DFT results

| compound | functional | remark | Fermi-level limit for hole doping measured upward from the top of the valence band [eV] |
|---|---|---|---|
| tetragonal double perovskite Sr2CaWO6 | r2SCAN with HSE06 band edges | The perfect crystal gains by a distortion that a defect or a carrier set off in another calculation, so it is probably unstable at 0 K, and these numbers are for the undistorted form | 2.06 |